Simulation summary

Within DFT-HSE06, InCu$_4$Ca (F-43m, no. 216) (uniaxially strained by +1.5% along [001]) is found to have a softest optical mode frequency at q = 0 (negative if unstable) of 95.92 cm^-1.